Calculated properties

the gas-phase ion-pair formation e⁻ + Hf(OMe)4(OH2) → Hf(OMe)4⁻ + H2O⁺ + e⁻
functional: PBE0-D3(BJ)//ωB97X-D3(BJ)
remark: not checked against measurements
thermodynamic energy threshold E_thr at 0 K: 13.48 eV

amorphous InGaZnO4 of low density (4.75 g/cm³), Ga atom (neighbours O at 1.79, 1.82, 1.83 and 1.96 Å; nearest metal Zn at 3.17 Å; 2.59 Å from the defect) at interstitial H (charge +1; as a hydroxyl; nearest metals Zn at 2.5 Å, In at 2.6 Å, Ga at 2.6 Å, Zn at 2.6 Å and Zn at 2.8 Å)
functional: LAK ΔSCF on r2SCAN geometries
remark: not checked against measurements; a learned potential made the glass; includes a lasting rearrangement of the glass; without the cell's charged background, about 0.2 eV higher per unit of positive charge
Ga 2p core-level shift (CLS) from the mean Ga binding energy in the pristine film: -0.09 eV

Cl-loss channel forming LaCl2(NH3)⁻ in DEA to gaseous LaCl3(NH3)
functional: B2GP-PLYP-D3(BJ)//ωB97X-D3(BJ)
remark: not checked against measurements
thermodynamic energy threshold E_thr at 0 K: 4.70 eV

an α-In2Se3-type monolayer of Ga2S3, at -1% biaxial strain, relaxed from a polar start, fourfold metal below and sixfold above
functional: r²SCAN
remark: not checked against measurements
E_VBM − E_vac (top side): -7.091 eV
CBM vs. vacuum (top surface): -4.922 eV

antiparallel bilayer SnS2 halfway between the AbC AcB and AbC BaC stackings, under +2% biaxial strain, stacking listed bottom to top, anions in uppercase
functional: r2SCAN+rVV10
remark: not checked against measurements
energy difference relative to the AbC AcB stacking configuration: 18.70 meV per unit cell
vertical distance between the nearest atomic planes of adjacent layers: 3.172 Å

zinc blende boron monoarsenide, As-site C, most favourable atomic arrangement for each defect charge
functional: HSE06
remark: not checked against measurements
formation energy change ΔE_form at the VBM for defect charge -1 and a -1.5% hydrostatic change in cell volume: -237 meV
formation energy change ΔE_form at the VBM for defect charge -1 and a +1.5% hydrostatic change in cell volume: 228 meV
formation enthalpy change of the defect in charge state -1 with -2% equibiaxial strain in the (001) plane, Fermi energy at the valence-band edge: -601 meV
formation enthalpy change of the defect in charge state -1 with +2% equibiaxial strain in the (001) plane, Fermi energy at the valence-band edge: 257 meV
formation energy relative to the unstrained crystal at -1% strain under [110] uniaxial stress, charge -1, Fermi energy at the valence band edge: -189 meV
formation energy relative to the unstrained crystal at +1% strain under [110] uniaxial stress, charge -1, Fermi energy at the valence band edge: 65 meV

amorphous MoO3 with 4.1 OH per nm² (a model of molybdenum's native oxide), reaction OH* + EtOH → OEt* + H2O (EtOH = ethanol), 1.46 nm² cell, gas at 10 Pa
functional: transition-state theory on optB88-vdW//r2SCAN+rVV10
remark: r2SCAN+rVV10 missed its lab check on sticking probabilities; one patch of a glass that a learned potential made
log10(r_net / s⁻¹) per site at 150 °C, competing reactions neglected: 1.9
log10(r_net / s⁻¹) per site at 250 °C, competing reactions neglected: 2.0
log10(r_net / s⁻¹) per site at 350 °C, competing reactions neglected: 1.7
log10(r_net / s⁻¹) per site at 450 °C, competing reactions neglected: 1.5

SiO2 on the polar faces of 4H-SiC (model 3), C atom (bonded to 4 Si at 1.86 to 1.90 Å; 0.7 Å into the 4H-SiC from the interface at the C face (000-1) of 4H-SiC) in a stack
functional: PBEsol ΔSCF on HSE06 geometries
remark: atoms' shifts narrowly missed their lab check; one small model of the interface
C 1s binding energy shift relative to the average inside the 4H-SiC: 0.29 eV
initial-state term of ΔE_B(C 1s) relative to the mean E_B inside the 4H-SiC: 0.10 eV
final-state (relaxation) component of the C 1s chemical shift referenced to the mean peak position inside the 4H-SiC: 0.19 eV

gaseous ZrCl2(NH2), name: amidodichlorozirconium
functional: ωB97X-D3(BJ)
Hirshfeld charge on Zr: 0.58 e
Hirshfeld charge on each Cl atom: -0.23 e
sum of Hirshfeld atomic charges in the amido ligand: -0.12 e
Hirshfeld atomic spin population of zirconium: 0.96
spin population (Hirshfeld) of each chlorine atom: 0.02
sum of Hirshfeld atomic spin populations over the amido ligand: 0.01

baddeleyite-type hafnium(IV) oxide, N–N complex (N_i–N_i), charge +2, at a 3-fold site of O, C1 symmetry, local vibrational mode: the highest of 4, shared by the defect's N and N
functional: r²SCAN
fraction of the mode's kinetic energy on the other of the two defect N atoms: 0.52
KE(N)/KE(mode) for one of the defect's two N atoms: 0.47

AlB2-type scandium diboride in P6/mmm, Fuchs–Sondheimer p = 0, no grain-boundary scattering, averaged over orientations
functional: r2SCAN + a Boltzmann size-effect model
remark: not checked against measurements; its bulk resistivity comes from a calculation that missed its lab check
film resistivity ρ at t = 5 nm, T = 295 K: 18.3 micro-ohm cm
film resistivity ρ at t = 10 nm, T = 295 K: 13.6 micro-ohm cm
film resistivity ρ at t = 20 nm, T = 295 K: 11.0 micro-ohm cm
film resistivity ρ at t = 50 nm, T = 295 K: 9.38 micro-ohm cm

ion-pair production in the gas phase (e + WSF4 → WSF3⁺ + F⁻ + e)
functional: ωB97M-V//ωB97X-D3(BJ)
remark: not checked against measurements
thermodynamic energy threshold E_thr at 0 K: 10.08 eV

O-covered Mo(110) (0.50 ML, threefold sites, 2×1), surface Mo atom (bonded to 2 O and 10 Mo, and to Br of the adsorbate; 1.2 Å below the adsorbate-free surface's top heavy atom; one of 2 alike) beside intact adsorbed HfBr4, adsorbed at a surface density of 0.89 × 10¹⁴ per cm²
functional: r2SCAN ΔSCF on r2SCAN+rVV10 geometries
remark: its lab check passed, but had no case like this; partly dissociated, with a bond stretched by over 18%
Mo 3d5/2 binding energy (referenced to the Fermi level, calibrated to one measured line): 228.27 eV
ΔE_B(Mo 3d5/2) relative to the substrate line: 0.38 eV
initial-state part of BE(Mo 3d5/2) − BE(substrate Mo 3d5/2): 0.44 eV
relaxation contribution to the Mo 3d5/2 chemical shift with respect to the substrate peak: -0.06 eV

hexagonal lanthanum sesquioxide in P-3m1, La-site Zn, spin state with total moment 2 μB for defect charge +1 and 1 μB for defect charge 0
functional: HISS
remark: the same atoms are lower as another defect
configuration coordinate displacement ΔQ for the +1/0 transition: 3.67 amu^½ Å
ΔR_max between charge states +1 and 0: 0.21 Å

intermediate of the gas-phase reaction Hf(CH3O)3Cp + Si(NH2)4 → Hf(CH3O)3(NH2) + Si(NH2)3(cyclo[CHCHCHCHCH]), singlet, with both the old and the new bonds; second reactant: a molecular model of an amino group; surface modeled: silicon nitride
functional: PW6B95-D3(BJ)//ωB97X-D3(BJ)
remark: not checked against measurements
enthalpy at 298 K with respect to the infinitely separated reactants: 65.5 kJ mol⁻¹

gaseous Mo(OH)2Cl2
functional: r2SCAN-D4//ωB97X-D3(BJ)
remark: the singlet is spin-contaminated, so the true gap may be twice this
spin-state splitting (singlet minus triplet): 42.4 kJ mol⁻¹

a free-standing (101) film of 12 cation layers cut from non-polar orthorhombic (Pbcn) Hf0.5Zr0.5O2, indexed on a 4.9 × 5.7 × 5.2 Å cell, Hf and Zr in alternate planes, bare
functional: r2SCAN+rVV10
remark: not checked against measurements
⟨q_Bader⟩ of cations in cation layer 1 (numbered from the higher-E_vac side): 2.62 e
⟨q_Bader⟩ of cations in cation layer 2 (numbered from the higher-E_vac side): 2.63 e
⟨q_Bader⟩ of cations in cation layer 3 (numbered from the higher-E_vac side): 2.65 e
⟨q_Bader⟩ of cations in cation layer 4 (numbered from the higher-E_vac side): 2.68 e
⟨q_Bader⟩ of cations in cation layer 5 (numbered from the higher-E_vac side): 2.68 e
⟨q_Bader⟩ of cations in cation layer 6 (numbered from the higher-E_vac side): 2.68 e

alpha-quartz silicon(IV) oxide, interstitial Fe atom, most favourable atomic arrangement for each defect charge
functional: DD-r2SCAN
remark: not checked against measurements
Ω_rel for q = +2 with E_F at the valence-band maximum: 4.3 Å^3
relaxation volume of the defect with charge +2, electron chemical potential at the CBM: 45.6 Å^3

magnesium monoxide in Fm-3m, F–N complex (F_O–N_O), most favourable atomic arrangement for each defect charge
functional: DD-r2SCAN
remark: the supercell may bias an open shell's anisotropy; not checked against measurements
lowest principal value of the elastic dipole tensor for q = +1, E_F = E_VBM (positive = expansive): 3.1 eV
middle eigenvalue of the elastic dipole tensor, charge state +1, E_F at the valence band maximum (positive for lattice expansion): 5.1 eV
largest eigenvalue of the defect force-dipole tensor at charge +1, with the Fermi level at the valence band edge (positive when the defect expands the lattice): 8.0 eV

gas-phase reaction AuMe3(thf) → AuMe3 + THF, thf: tetrahydrofuran
functional: a collision-limit estimate on ωB97M(2)//PBE0-D3(BJ)
remark: not checked against measurements
log10 of the upper limit to the high-pressure-limit rate constant (s⁻¹) at 200 °C: 9.1
log10 of the upper limit to the high-pressure-limit rate constant (s⁻¹) at 300 °C: 10.7
log10 of the upper limit to the high-pressure-limit rate constant (s⁻¹) at 400 °C: 11.9

SiF2 adsorbate on the clean (110) surface of tungsten, coverage 0.88 × 10¹⁴ cm⁻², molecular state
functional: rev-vdW-DF2
remark: the same calculation in r2SCAN+rVV10 missed its lab check
energy of adsorption, negative when adsorption is favorable: -2.49 eV

T-phase (P42/nmc) ZrO2 (112) film with 8 layers of metal ions and vacuum on both sides, top and bottom surfaces each with 1 HF added per 37 Å², Miller indices of the 3.6 × 3.6 × 5.2 Å cell
functional: one-shot HSE06 on r2SCAN+rVV10 orbitals and geometries
remark: not checked against measurements; it may have no barrier to the lower form; sensitive to the arrangement of H; only metastable
IP − IP_bare (each from the bulk valence band edge and averaged over both faces): 2.39 eV

first transition state in the aqueous oxidation of the Si-Si bond of Si(OSiH3)(SiH3)2-SiH3 (a cluster model of silicon under its native oxide) by H2O2, 3 further explicit waters, etchant at 1 mol/L, multistep oxidation; at this point: Si-O forms and 2 H transfers
functional: B3LYP-D4/C-PCM
Si–Si distance to the leaving group: 2.355 Å
modulus of the imaginary frequency ω_i: 463 cm-1
bond-forming Si–O distance: 2.018 Å
attack angle relative to the bond to the leaving group: 85 deg

aqueous [Cu(C3H4N2)2(H2O)4]²⁺, octahedral, doublet, ligand bound by 2 ring N, protonated at ring N ×2; ligand, in any protonation state: pyrazole
functional: ωB97M-V/SMD//B3LYP-D4 with no outer waters
HOMO energy: -9.930 eV
LUMO energy (may be a diffuse state): -0.798 eV
ΔG_solv (implicit solvent): -774.0 kJ mol⁻¹
total dipole moment (COM origin): 12.52 D